Calculated properties

With HSE12+SOC, we obtain for Sc4InGeC2 (space group P-6m2) a DOS near EF (about ±0.2 eV) of 0.161 states/eV per atom.
With MACE-MPA-0 (machine-learned potential), we obtain for δ-YH2 (space group Fm-3m) an isotropic aggregate VP of 6.436 km s⁻¹, a transverse acoustic velocity vT in polycrystalline form of 3.807 km s⁻¹ and a Debye temperature derived from elastic moduli of 550.5 K. As measured, it has a Debye temperature of 537 K.
Calculations on a neutral Ca interstitial in CaIn2Bi (space group P4/mmm) (32-atom cell, from the pure elements) with PET-OMat-S (machine-learned potential) yield an energy of formation of 0.71 eV.
Calculations on the (110) surface of CaAuGa (space group C2/m) (7.8 Å thick film) with SCAN+rVV10 (remark: doubtful: it includes the strain energy of another functional's geometry) yield a γ_surf of 1.38 J/m^2.
Calculations on Ca2ZrSnPN3 (space group Pm) with DFT (PBEsol) yield a mean atomic volume of 15.6 Å³ per atom.
Calculations on a slab model of the (001) surface of BaAuGa2 (~14 Å thick, indexed on the ordered crystal's axes, outermost Ga replaced by In) with hybrid DFT (HSE06) yield a calculated energy gap of 0.00 eV.
Calculations on a Cu dopant on a Ca site (site 2 of 2) in Ca2ScAgTe4 (space group P2/m) (on 1 of 8 sublattice sites) with hybrid DFT (HSE06) (remark: doubtful: it includes the strain energy of another functional's geometry) yield a substitution energy of 4.07 eV.
Calculations on Nb substituting for Ti in Zr5Ti2N7 (space group I4/mmm) (10% Nb) with DFT (PBEsol) yield a DOS near EF (about ±0.4 eV) of 0.388 states/eV per atom.
Calculations on a Fe dopant on a Ru site in Y5Ru2O12 (space group C2/m) (on 1 of 4 sublattice sites) with hybrid DFT (HSE06) yield a calculated largest energy gap near the Fermi level of 1.942 eV and a calculated ε(lowest unoccupied) − ε(highest occupied) of 1.942 eV.
Calculations on the (100) surface of YNbSi (space group I4/mmm) (5.9 Å thick film) with DFT (r2SCAN) yield a nearest-neighbor distance averaged over all atoms of 2.766 Å, a film thickness measured between the outermost atomic centers of 4.051 Å and a minimum interatomic distance of 2.650 Å.
With BLYP, we obtain for the (11-20) surface of Ba6NiCu (space group P-31c) (7.6 Å thick film) a DOS near EF (about ±0.2 eV) of 0.766 states/eV per atom.
With DFT (PBEsol), we obtain for the (11-20) surface of Ru2IrCo4 (space group R3m) (5.2 Å thick film) a net magnetization of 0.92 Bohr magnetons per atom.
With DFT (r2SCAN), we obtain for the (110) surface of fergusonite GdNbO4 (14.4 Å thick film) an electron affinity χ of 1.52 eV.
Calculations on neutral interstitial Pd in K2PdS2 (space group Cmc21) (30-atom supercell, referenced to the pure elements) with DFT (LDA) (remark: doubtful: it includes the strain energy of another functional's geometry) yield an energy of formation of 0.91 eV.
With SOGGA, we obtain for WS3 (space group Pm-3m) a mean atomic volume of 24.8 Å³ per atom.
Calculations on a sheet of PdBr3 (space group C2/m) (1 layer) with r2SCAN+D3(BJ) (remark: doubtful: the average over energy may be far from the value at the Fermi level itself, and can even change the other way) yield a DOS near EF (about ±0.2 eV) of 1.457 states/eV per atom.
Calculations on NiAlPb (space group F-43m) with DFT (r2SCAN) yield a lattice constant a of 6.046 Å, a D_calc of 8.804 g/cm³, a nearest-neighbor distance averaged over all atoms of 2.618 Å and a mean nearest-neighbour (NN) distance of nickel for a coordination number of 8 of 2.618 Å.
Calculations on a Cl dopant on a P site (6-fold site) in TiCo6P4 (space group P-6m2) (on 1 of 12 sublattice sites) with vdW-DF-cx yield a DOS near EF (about ±0.4 eV) of 0.855 states/eV per atom.
With DFT (r2SCAN), we obtain for a Si dopant on a Se site (site 1 of 3) in Ag3PSe4 (space group Pmn21) (dopant: Si, 12.5%) (remark: doubtful) a total spin magnetic moment of the cell of 0.373 μB and a highest spin moment of any atom of 0.105 μB.
With hybrid DFT (HSE06), we obtain for PbSbO2I (space group Cmcm) a mean atomic volume of 22.2 Å³ per atom.
Calculations on In substituting for Mg (site 2 of 2) in Mg2CdZn3Te6 (space group P1) (1 in 4) with DFT (PBEsol) (remark: doubtful) yield a total spin magnetic moment of the cell of 0.302 μB and a highest spin moment of any atom of 0.065 μB.
Calculations on the (100) surface of Pu2Ni2Sn (space group P4/mbm) (7.0 Å thick film) with DFT (PBEsol) (remark: not the ground state) yield a work function φ of 3.03 eV.
Calculations on a (110) film of Zr4NS (about 8 Å thick ({100} on the underlying tetragonal axes), with Te for the outermost S) with HISS+SOC yield a DOS near EF (about ±0.2 eV) of 0.501 states/eV per atom.
Calculations on the (010) surface of Ba3SiI2 (space group Fddd) (3.5 Å film) with hybrid DFT (HSE06) yield a γ_surf of 0.31 J/m^2.
Calculations on IrPt3Ni3 (space group R-3) with r2SCAN+rVV10 yield a calculated energy gap of 0.00 eV.
With hybrid DFT (HSE06), we obtain for the (110) surface of Y4AlSe2 (space group Cmcm) (7.6 Å thick film) (remark: doubtful: it includes the strain energy of another functional's geometry) a γ_surf of 1.05 J/m^2.
With PET-OMat-S (machine-learned potential), we obtain for the (001) surface of KCuS (space group Pnma) (12.4 Å thick film) a γ_surf of 0.33 J/m^2.
With PBEsol+DMFT, we obtain for TiCu2Sb (space group P4/mmm) a maximum dynamically screened moment of a d shell in the paramagnetic state of 0.214 μB and a largest instantaneous d-shell moment m_inst of 1.705 μB.
With DFT (r2SCAN), we obtain for the (10-10) surface of CoPt2 (space group P-62m) (18.9 Å thick film) a work function φ of 5.16 eV.
Calculations on a neutral Si-on-Ta antisite (site 2 of 2) in Ta2TiSi3C6 (space group P3m1) (36-atom cell, from the pure elements) with AM05 (remark: doubtful: it includes the strain energy of another functional's geometry) yield an energy of formation of -0.35 eV.
With r2SCAN+D3(BJ)-ATM+SOC, we obtain for In2SeS (space group Pmn21) a formation energy of -0.71 eV atom⁻¹.
Calculations on SrIr2CuGa4 (space group R-3m) with DFT (PBEsol) (remark: without LO-TO splitting) yield a top zone-centre optical mode of 211 1/cm.